First-principles data

Q: What does DFT (r2SCAN) give for MnRh3C (Pm-3m)?
A: The E_form is -0.1 eV atom⁻¹.